With PBEsol, we obtain for pseudomorphic titanium on a single layer of WSe<sub>2</sub> (remark: the same calculation in r2SCAN+rVV10 missed its lab check on wetting) a ΔE per atom for adding monolayer 1 from unstrained bulk metal (< 0 for wetting) of 1.54 eV, an incremental formation energy per atom of layer 2 vs. unstrained bulk metal of -0.03 eV, an incremental formation energy per atom of layer 3 vs. unstrained bulk metal of 0.31 eV, an excess surface energy of the monolayer-covered substrate over the bare substrate, bulk-metal reference of 2.67 J/m2 and a monolayer binding energy per adatom, relative to atoms in vacuum, for the first ML (> 0 if bound) of 4.28 eV.